Computed values

Co (30-34) surface (P63/mmc, hexagonal), unreconstructed stepped surface, (10-11) terraces with closely spaced top two planes, edge termination second lowest in PBEsol energy, with 7-fold coordinated Co as its least coordinated atom by DFT-PBEsol (remark: not checked against measurements) → surface energy γ 2.95 J/m2; vs observed: Co (Fm-3m): mean surface energy = 1.95 J/m² (solid-vapour, near melting point)
free-standing (010) slab of nonpolar orthorhombic (Pbcn) ZrO2 with 6 cation layers, hkl in the 5.0 × 5.6 × 5.2 Å cell setting, 2 H2O/26 Å² adsorbed on each face by r2SCAN on r2SCAN+rVV10 geometries (remark: the same calculation in r2SCAN+rVV10 missed its lab check; the Pbcn crystal isn't quite a minimum; it may have no barrier to the lower form; only metastable) → surface energy γ (mean of both faces, relative to the crystal and free H2O at 0 K) -0.08 J/m2
a free-standing (011) film of 3 cation layers cut from non-polar orthorhombic (Pbcn) HfO2, indexed on a 4.9 × 5.7 × 5.2 Å cell, bare by HSE06 on r2SCAN+rVV10 geometries (remark: not checked against measurements; it may have no barrier to the lower form; only metastable) → surface energy γ (mean of both faces) 1.84 J/m2, E − E(bulk monoclinic P21/c) 1514.5 meV per cation, magnitude of the vacuum potential step across the slab 0.15 eV
free-standing Hf0.5Zr0.5O2 slab (parent phase: polar orthorhombic Pca21, orientation: (011), cation layers: 4), c as the polar axis, Hf layers alternating with Zr layers, 37 Å² surface cell with 3 H2O added to each side and 1 H⁺ removed from the positive side and placed on the negative side by HSE06 on r2SCAN+rVV10 geometries (remark: not checked against measurements) → surface energy γ (mean of both faces, relative to the crystal and free H2O at 0 K) -0.09 J/m2, ΔE vs. bulk m-phase (P21/c) and free H2O at 0 K 13.5 meV per cation
TiN (553) surface (Fm-3m, cubic), unreconstructed, vicinal to Ti-terminated (111), second-lowest-energy step-edge termination (PBEsol, midway chemical potentials), least-coordinated atom Ti with 2 neighbours, deficit of 0.33 N atoms per period relative to bulk and terraces by RPBE on rescaled PBEsol geometries (remark: not checked against measurements) → surface energy γ (chemical potentials midway between the pure elements' limits) 3.37 J/m2
(0001) slab in vacuum with 6 cation layers cleaved from bulk wurtzite ZnO (space group P6_3mc), 2×2 slab, positive and negative faces covered with OH⁻ and H⁺, respectively, at 2 per 36 Å² each by r2SCAN+rVV10 (remark: not checked against measurements) → surface energy γ (mean of both faces, relative to the crystal and free H2O at 0 K) 0.61 J/m2, ΔE vs. bulk WZ (P63mc) + free H2O at 0 K 115.6 meV per cation
Ir (110) surface (Fm-3m, cubic), no reconstruction by LDA on rescaled PBEsol geometries (remark: not checked against measurements) → surface energy γ 3.50 J/m2